Simulation summary

| crystal | space group | functional | unscreened plasma energy of the conduction electrons [eV] | minimum principal-axis bare plasma energy ħω_p,min [eV] | lowest volume plasmon energy E_p [eV] | α_s (opaque sample) [%] | light transmittance τ_v of a 10 nm layer [%] | hyperbolic bandwidth [eV] |
|---|---|---|---|---|---|---|---|---|
| ZrNb5C4 | C2/m, monoclinic | r²SCAN | 2.98 | 2.32 | 22.11 | 46 | 24 | 0.00 |
| BaPtSb2 | Cmcm, orthorhombic | r2SCAN+rVV10 | 3.86 | 2.29 | 11.48 | 47 | 32 | 0.09 |